Calculated properties

At the SevenNet-0 (machine-learned potential) level, δ1-MoN (under biaxial strain of -2% in the (101̄0) plane) shows a lowest optical-branch frequency at the BZ center (negative for an imaginary mode) of 234.9 cm-1.